{"compound": "baddeleyite-type HfO2", "system": "substitutional lutetium on the hafnium site next to the fluorine interstitial, charge -2, atom: O with 2 Hf at 2.00 to 2.08 Å, 1 Lu at 2.22 Å, 1 F at 2.31 Å and 1 O at 2.43 Å, 2.2 Å from the defect", "method": "DFT (r2SCAN)", "ground-state partial charge on oxygen from Bader analysis [e]": -1.29, "shift in the QTAIM atomic charge of O from its value in the defect-free crystal [e]": 0.01}
{"compound": "α-cristobalite SiO2(101) with a single-silanol density of 4.9 nm⁻²", "system": "band of the Si-O stretch of OH bonded to Si (the lower in wavenumber of 2 such; one mode per cell) at the reacting site before the step O-Hf(C5H5)(NMe2)2* → O-HfH(C5H5)(NMe2)* + MeN=CH2 (earlier: HfCp(NMe2)3 binds at O-H and loses NMe2 as HNMe2), 1.6 nm² cell", "method": "DFT (PBEsol)", "remark": "not checked against measurements; rough, from few k-points", "in-plane infrared intensity Ix + Iy per cell [km/mol]": 150}
{"compound": "reaction Si2H6* → 2 SiH3* on Si-terminated NiSi2(111) precovered with 15.6 Ni per nm²", "system": "1.15 nm² cell", "method": "harmonic transition-state theory on optB88-vdW//rev-vdW-DF2", "remark": "the same calculation in rev-vdW-DF2 missed its lab check on clean surfaces' barriers; the surface itself rearranges", "log10 of the reverse rate coefficient in s⁻¹ per surface site at 300 °C, for unit coverages of the reacting species": 2.2, "log10 of the fraction of gas-phase collisions with the surface that lead to reaction at 300 °C": 0.0}
{"compound": "short-circuited TiN(111)/Hf0.5Zr0.5O2(001)/TiN(111) capacitor with a polar Pca2_1 film and N-terminated electrodes", "system": "10 cation planes thick, ordered alloy, rock-salt TiN strained to fit the film, abrupt single-domain model, polarization counted from cubic fluorite, at the interface that the polarization points away from", "method": "r²SCAN+rVV10", "remark": "not checked against measurements; an electrode reconstructed", "O(film)–Ti(electrode) contacts per unit interface area [per nm²]": 8.8, "closest O(film)···Ti(electrode) contact [Å]": 1.94, "interatomic distance averaged over O(film)···Ti(electrode) contacts [Å]": 2.06, "Hf(film)–Ti(electrode) contacts per unit interface area [per nm²]": 5.0, "closest Hf(film)···Ti(electrode) contact [Å]": 3.09, "interatomic distance averaged over Hf(film)···Ti(electrode) contacts [Å]": 3.50}
{"compound": "aqueous species Hg(C2H3N3)2(H2O)3²⁺", "system": "distorted square pyramidal, singlet, ligand bound by 2 ring N, protonated at ring N ×2; ligand, in any protonation state: 1,2,4-triazole", "method": "ωB97M-V/SMD//B3LYP-D4 with no outer waters", "remark": "a structure keeps a stray imaginary mode", "lowest Wiberg bond order from Hg to the ligand's ring N": 0.35, "highest Wiberg bond order from Hg to the ligand's ring N": 0.36, "largest Hg–water Wiberg bond order": 0.04}
{"compound": "clean Ir(111)", "system": "W atom (bonded to 6 Cl, and to Ir of the surface) of intact adsorbed WCl6, coverage 0.98 per nm²", "method": "RPBE ΔSCF on r²SCAN+rVV10 geometries", "remark": "its lab check passed, but had no case like this; its calibration, in a metal, may not carry over; at best metastable, as a reacted form is lower; less sure for a transition metal in a compound", "EB(W 4f7/2) (EF = 0, calibrated to one experimental line) [eV]": 33.01}
{"compound": "tetragonal SrTiO3", "space_group": "I4/mcm, #140", "system": "substitutional iridium on the titanium site, charge +1, spin 1, about C1 symmetry", "method": "r²SCAN on HSE06 geometries", "remark": "some of the distortion may be the host's own", "total spin population on the Ir atoms [electrons]": 1.08, "total spin population on the O atoms [electrons]": 0.90, "total spin population on the Sr atoms [electrons]": 0.01, "total spin population on the Ti atoms [electrons]": 0.01}
{"compound": "non-crystalline In–Ga–Zn oxide with [In]:[Ga]:[Zn] = 10:1:1", "system": "In atom (bonded to 5 O; 3.94 Å from the defect) at an O vacancy (charge 0; the missing O was bonded to 4 In; nearest metals In at 1.8 Å, In at 2.0 Å, In at 2.4 Å, In at 2.7 Å and In at 3.9 Å)", "method": "LAK on r²SCAN geometries", "remark": "such values missed their lab check, which had only other elements; a learned potential made the glass", "nuclear quadrupole interaction constant C_Q(¹¹⁵In) [MHz]": -134}
{"compound": "zinc-blende InP", "system": "phosphorus self-interstitial, charge -1, C2 symmetry, atom: the defect's P, with 1 P and 2 In as neighbours", "method": "DFT (r2SCAN)", "remark": "may depend on the cell's size and k-points", "largest wavenumber from the one-atom partial Hessian (rest of the lattice frozen) [1/cm]": 381, "Einstein wavenumber along the intermediate principal axis (all other atoms fixed) [1/cm]": 303, "Einstein wavenumber along the softest principal axis (all other atoms fixed) [1/cm]": 217}
{"compound": "Pt2Al3", "space_group": "P-3m1, #164", "system": "off-center N on the Pt site", "method": "DFT (r2SCAN)", "remark": "not checked against measurements; a lower pair with a displaced host atom isn't counted", "relative formation energy of N (most stable site = 0) under extreme Pt-rich conditions, at which a native defect forms at no energy cost [eV]": 0.60}
{"compound": "H at an interstitial site in amorphous In-Ga-Mg oxide (In:Ga:Mg = 1:1:1 at. ratio)", "system": "154-atom sample no. 1", "method": "HSE06 (relaxed in HSE06) + transition-state theory with r²SCAN prefactors", "remark": "a learned potential made the glass; the activation energy is too high, to judge by measurements on In-Ga-Zn oxides; corrected for the glass's own relaxation", "Arrhenius activation energy of the defect diffusivity (q = +1, 100–400 °C) [eV]": 1.33, "log₁₀(D₀ / cm² s⁻¹) for charge state +1, 100–400 °C": -0.7}
{"compound": "Cu", "space_group": "Fm-3m, #225", "system": "atomic silicon adsorbed on the (111) surface, unreconstructed, with the A step (close-packed, with a square microfacet), on the vicinal (557) surface with terraces 12.4 Å wide, one Si per 7.6 Å of step, with Si at the step, bonded to 2 Cu of the step's foot, 2 Cu of the step's edge and 1 Cu of the terrace", "method": "DFT (PBEsol)", "remark": "converged only to about 0.04 eV", "work-function shift Δφ with respect to the clean surface [eV]": 0.14}
{"compound": "As in place of one Ti atom 0.2 Å below the TiN(100) surface", "system": "As relaxes off the site", "method": "rev-vdW-DF2", "remark": "run without spin, though it may be magnetic", "nearest-neighbor As–Ti distance [Å]": 2.49}
{"compound": "a-InGaO (In:Ga = 3:1)", "system": "O atom (bonded to 2 In and 1 Ga at 1.82 to 2.26 Å), defect-free, quenched sample 6", "method": "HSE06 on r²SCAN geometries", "remark": "such values missed their lab check; a learned potential made the glass", "¹⁷O QCC (C_Q) [MHz]": 5.16}
{"compound": "substitutional indium (In_Hf) near the interface in an amorphous HfO2-on-InGaZnO4 stack, both layers amorphous", "system": "0.4 Å into the amorphous HfO2 from interface 1, at a site bonded to 6 O, Fermi level at the VBM of amorphous InGaZnO4, against tetragonal In and hcp Hf", "method": "hybrid DFT (HSE06)", "remark": "one site in one model; includes a wider rearrangement of the stack; not converged with the cell's size; a hybrid's energy for a metal is a doubtful reference; not checked against measurements", "ΔHf (q = +1) [eV]": 5.69}
{"compound": "ZrN", "space_group": "Fm-3m, #225", "system": "in shear on (111) along [1-10], other stresses relaxed", "method": "DFT (r2SCAN)", "E_strain at shear strain γ = 1.4% [meV per atom]": 1.3, "E_strain at shear strain γ = 3.5% [meV per atom]": 7.9, "E_strain at shear strain γ = 7% [meV per atom]": 31.7, "E_strain at shear strain γ = 10.5% [meV per atom]": 71.0, "E_strain at shear strain γ = 14% [meV per atom]": 123.9, "E_strain at shear strain γ = 17.5% [meV per atom]": 187.5}